Zn transport along the coincidence interface of Cu(111) with α-Al<sub>2</sub>O<sub>3</sub>(0001), Al-terminated, 13:4 coincidence cell, rotation angle 13.9°, Al<sub>2</sub>O<sub>3</sub> strained by -4.2% and -4.2% / RPBE (remark: the same calculation in r2SCAN missed its lab check; an idealized interface; the cell's two interfaces act on each other across the thin layer) / relative stability of substitutional Zn (energy above the lowest-energy Zn state there): 0.02 eV
Zn diffusion along the (10-11)[1-210] symmetric tilt grain boundary in hcp Ru / r2SCAN meta-GGA (remark: this method missed its lab check) / relative stability of substitutional Zn (energy above the lowest-energy Zn state there): 0.00 eV / energy of the Zn_Ru–v_Ru pair above the most favourable Zn configuration there: 1.93 eV
Zn diffusion along the coincidence interface of Mo(110) with β-Si3N4(0001), matched at 15:2 surface cells, rotated by 19.5°, Si3N4 strained by 3.6% and 1.5% / r2SCAN meta-GGA (remark: this method missed its lab check; an idealized interface) / relative stability of substitutional Zn (energy above the lowest-energy Zn state there): 0.00 eV / energy of the Zn_Mo–v_Mo pair above the most favourable Zn configuration there: 0.96 eV / relative energy of the Zn interstitial or interstitialcy, referenced to the most stable Zn state there: 0.63 eV